In6AsSb5 (space group P-1), S replacing Sb (site 3 of 3), 1 in every 10 substituted; HSE; substitution energy E_sub: -0.96 eV
low-temperature monoclinic bismuth(III) phosphate, Mo replacing P, 1 in every 4 substituted; r²SCAN+rVV10; substitution energy E_sub: 2.85 eV
TiV5W2 (space group I4/mmm), Sc replacing Ti, 1 in every 4 substituted; GGA-PBEsol; substitution energy E_sub: 1.07 eV
Ga4NP2As (space group Cm), C substituting for N, 1 in 4; GGA-PBEsol; substitution energy E_sub: 1.84 eV
monoclinic indium tantalate, Pt replacing Ta, 1 in every 4 substituted; r²SCAN; substitution energy E_sub: 10.23 eV
La2Au7Al3 (space group P2/m), Si substituting for Al (next to 2 Al and 6 Au), 1 in 6; HSE; substitution energy E_sub: 0.72 eV
Hg4S3Se (space group P3m1), Te replacing Se (site 2 of 2), 1 in every 6 substituted; OFR2 (remark: doubtful: it includes the strain energy of another functional's geometry); substitution energy E_sub: 0.27 eV
magnesium orthosilicate (Mg2SiO4) (space group Fd-3m), Sn replacing Mg, 1 in every 16 substituted; GGA-PBEsol; substitution energy E_sub: 6.00 eV
Mg6ZnGa (space group Amm2), In replacing Ga, 1 in every 8 substituted; r²SCAN+D3(BJ)+SOC (remark: doubtful: it includes the strain energy of another functional's geometry); substitution energy E_sub: -0.10 eV
Ta2Fe3Ni (space group R-3m), Sn replacing Ta, 1 in every 8 substituted; GGA-PBEsol; substitution energy E_sub: 0.70 eV
K2Mg2AsBi (space group P4mm), Ca substituting for Mg, 1 in 8; r²SCAN; substitution energy E_sub: -0.56 eV
digallium pentatelluride (Ga2Te5) (space group I4/m), Ag replacing Ga, 1 in every 8 substituted; GGA-PBEsol; substitution energy E_sub: 1.71 eV
Hf2V3Fe (space group R-3m), Zr substituting for Hf, 1 in 8; SOGGA; substitution energy E_sub: 0.14 eV
palmierite-type barium orthovanadate, Ge replacing vanadium, 1 in every 8 substituted; GGA-PBEsol; substitution energy E_sub: 5.51 eV
stannite-type Cu2HgSiTe4, Ag replacing Hg, 1 in every 5 substituted; GGA-PBEsol (remark: doubtful); substitution energy E_sub: 0.09 eV
černýite (CCdTS), Si replacing Cu, 1 in every 8 substituted; r²SCAN+SOC (remark: doubtful: it includes the strain energy of another functional's geometry); substitution energy E_sub: 2.08 eV
digallium triselenide (Ga2Se3) (space group I41md), Bi replacing Se (3-fold site), 1 in every 24 substituted; r²SCAN; substitution energy E_sub: 2.26 eV
Ba2Ca2PBiO (space group I4mm), Rb substituting for Ba (6-fold site), 1 in 10; MS-B86bl (remark: doubtful: it includes the strain energy of another functional's geometry); substitution energy E_sub: 1.85 eV
YRh7 (space group Fm-3m), Cu replacing Rh (next to 12 Rh), 1 in every 28 substituted; optB88-vdW (remark: doubtful: it includes the strain energy of another functional's geometry); substitution energy E_sub: 0.66 eV
YIr2GaSi (space group P4/nmm), Lu replacing Y, 1 in every 8 substituted; vdW-DF (remark: doubtful: it includes the strain energy of another functional's geometry); substitution energy E_sub: 0.29 eV
Ti6NbBi (space group Amm2), Pb replacing Bi, 1 in every 4 substituted; TM (remark: doubtful: it includes the strain energy of another functional's geometry); substitution energy E_sub: 0.34 eV
Tl2AlF5 (space group Cmcm), Zn replacing Tl, 1 in every 8 substituted; GGA-PBEsol; substitution energy E_sub: 1.94 eV
stibnite Sb2S3 (space group Pnma), In substituting for Sb (5-fold site), 1 in 16; r²SCAN+rVV10; substitution energy E_sub: -0.57 eV
CsNaMg2Sb2 (space group P4mm), Sn replacing Sb (site 2 of 2), 1 in every 8 substituted; r²SCAN; substitution energy E_sub: 1.73 eV
ZrTiSn2Se8 (space group P3m1), Pb replacing Sn (site 2 of 2), 1 in every 6 substituted; optB86b-vdW (remark: doubtful: it includes the strain energy of another functional's geometry); substitution energy E_sub: 1.12 eV
Ti2Mo2Ru (space group I4/mmm), Sc replacing Ti, 1 in every 10 substituted; r²SCAN+D3(BJ)-ATM; substitution energy E_sub: 0.71 eV
filled skutterudite BaRu4Sb12, Mn replacing Ru, 1 in every 8 substituted; r²SCAN; substitution energy E_sub: 0.03 eV
CdZn3S2Te2 (space group P-4m2), As replacing S, 1 in every 8 substituted; PET-OMAD-S (machine-learned potential); substitution energy E_sub: 1.69 eV
Mg2SiTe4 (space group I-42m), Sb replacing Te, 1 in every 20 substituted; r²SCAN+D4 (remark: doubtful: it includes the strain energy of another functional's geometry); substitution energy E_sub: 1.62 eV
In2B5N7 (space group Cm), Al substituting for B (site 4 of 5), 1 in 15; HSE (remark: doubtful: it includes the strain energy of another functional's geometry); substitution energy E_sub: -0.70 eV
stannite Cu2HgSnSe4 (space group I-42m), Be substituting for Sn, 1 in 4; LDA (remark: doubtful: it includes the strain energy of another functional's geometry); substitution energy E_sub: -0.12 eV
TaNbNi2Al4 (space group Cm), Sn replacing Ta, 1 in every 4 substituted; r²SCAN; substitution energy E_sub: 0.98 eV